First-principles data

At the r2SCAN+rVV10 level, VO₂F (P2₁, monoclinic) shows a magnetic moment of 0.00 μB per atom.
According to rev-vdW-DF2, K₄Na₂O (I4/mmm, tetragonal) has a magnetic moment of 0.00 μB per atom.
At the r2SCAN+rVV10 level, KYO₂ (R-3m, rhombohedral) shows a magnetic moment of 0.00 μB per atom.
At the r²SCAN level, Na₂BeTiS₄ (I-4, tetragonal) shows a magnetic moment of 0.00 μB per atom.
At the r²SCAN level, TiSi₂ (I4/mmm, tetragonal) shows a magnetic moment of 0.00 μB per atom.
According to r²SCAN, La3Mg2Be2Si4 (Pmmm) has a magnetic moment of 0.00 μB per atom.
At the r²SCAN level, LiPd₆ZnIn₄ (P-3m1, trigonal) shows a magnetic moment of 0.00 μB per atom.
According to PBE, Hf₂TcCuSb₂ (P-4m2, tetragonal) has a magnetic moment of 0.00 μB per atom.
According to HSE06+D3, Bi₃TeBr₇ (P3, trigonal) has a magnetic moment of 0.00 μB per atom.
According to r2SCAN+rVV10, CuPt-ordered InGaP₂ has a magnetic moment of 0.00 μB per atom.
At the PBEsol level, Ti₄AlPN₂ (P-6m2, hexagonal) shows a magnetic moment of 0.00 μB per atom.
At the r²SCAN level, CaMgPH (P3m1, trigonal) shows a magnetic moment of 0.00 μB per atom.
At the r²SCAN level, LiTeO₃ (R3, rhombohedral) shows a magnetic moment of 0.00 μB per atom.
According to r²SCAN, LiCoP (P4/nmm) (remark: the magnetic order is undecided) has a magnetic moment of 0.14 μB per atom.
At the r²SCAN level, SrAlSiF (P3m1, trigonal) shows a magnetic moment of 0.00 μB per atom.
According to r2SCAN+D4, hexagonal Cd(OH)₂ has a magnetic moment of 0.00 μB per atom.
At the r²SCAN level, SrTl₂Bi (P4/mmm, tetragonal) shows a magnetic moment of 0.00 μB per atom.
At the r²SCAN level, NaPt (P-6m2) shows a magnetic moment of 0.00 μB per atom.
According to r²SCAN, Cs₂Pb₂Si₃O₉ (R3, rhombohedral) has a magnetic moment of 0.00 μB per atom.
At the HSE06 level, Hf₇O₁₀F₈ (Pc, monoclinic) shows a magnetic moment of 0.00 μB per atom.
According to r2SCAN+U+rVV10, KMnCl3 (Pm-3m) has a magnetic moment of 0.00 μB per atom.
According to r²SCAN, Li2Tm3PS4 (P3m1) (remark: 4f moments left out) has a magnetic moment of 0.00 μB per atom.
At the r2SCAN+rVV10 level, La₂AcTl (P4₂/mmc, tetragonal) (remark: the magnetic order is undecided) shows a magnetic moment of 0.22 μB per atom.
At the r²SCAN level, GaSeCl (P3m1, trigonal) shows a magnetic moment of 0.00 μB per atom.